First-principles data

compound	space group	system	method	remark	result
(11-3)-oriented NbNdCa2O6 surface	Pc, No. 7	-	r2SCAN meta-GGA	-	surface energy 1.20 J/m2
Nb(NS2)8(AsF6)7F6	C2/m	-	rev-vdW-DF2	-	net magnetic moment 0.00 μB/atom
rutile TiO2	-	temperature: 300	Boltzmann equation in r²SCAN	-	mean width of the phonons, as a share of their frequency, at 300 K by the Boltzmann equation in r2SCAN 19.40 %
ThPrN2	P4/mmm, No. 123	-	r2SCAN meta-GGA	4f levels left out	calculated band gap 0.00 eV
CrZnO4	Cmcm, No. 63	-	r2SCAN meta-GGA	-	bulk modulus 80 GPa
ZnNi2Si	Fm-3m, No. 225	-	r2SCAN meta-GGA	-	volume 11.1 Å³/atom
alpha-SnS	Pnma	-	optB86b-vdW	-	elongation of the equilibrium shape 1.22; flatness of the equilibrium shape 1.228; share of the equilibrium shape on its main form of face 30 %; mean surface energy of the equilibrium shape 0.39 J/m²; formation energy of a 5 nm particle -0.460 eV per atom; sphericity of the equilibrium shape 0.91
Y4As3	R-3m	(01-15) surface	r2SCAN meta-GGA	-	work function 3.39 eV
RhW23N48	C222	-	r2SCAN meta-GGA	the magnetic order is undecided	largest atomic moment 0.19 μB; magnetisation 0.01 T; size of the spin polarisation at Fermi level 76 %; lead of parallel spins over the best other order 0.0 meV per magnetic atom
Ti6CN2	C2/m	-	r2SCAN meta-GGA	-	shear modulus 88 GPa; Young's modulus 226 GPa
Bi4As2Se3	P-3m1, No. 164	-	r2SCAN meta-GGA	-	density 7.61 g/cm³; energy above competing phases 24 meV/atom; cohesive energy 2.72 eV/atom; states at Fermi level 0.09 per eV per atom
IrSc3O6	R-3, No. 148	-	a search for hops corrected in HSE06 (with a learned potential, which alone relaxed some or all structures)	-	migration barrier for interstitial Cu along the easiest path, by HSE06 0.976 eV
NiBi2O6	P321, No. 150	-	HSE06 hybrid DFT	-	calculated band gap 0.39 eV
CuYOSe	P4/nmm, No. 129	-	PBE0	-	volume 16.5 Å³/atom
(100)-oriented Ag2CO3 surface	P21/m, No. 11	-	r2SCAN meta-GGA	-	surface energy 0.34 J/m2
VNbC	P3m1, No. 156	-	r2SCAN meta-GGA	-	bulk modulus 228 GPa